rhombohedral Cr3TeSe2 (R-3m) by r2SCAN+rVV10 (remark: the magnetic order is undecided) -> largest atomic magnetic moment 3.75 μ_B, magnetic polarization J 1.15 T, abs((N_↑ − N_↓)/(N_↑ + N_↓)) at E_F 100 %, energy of the lowest non-ferromagnetic order relative to the ferromagnetic state 2 meV per magnetic atom